DFT results

- half-Heusler ZrPdGe: DFT-LDA frequency of the lowest Γ-point optical mode (negative values denote imaginary frequencies) 192.5 cm^-1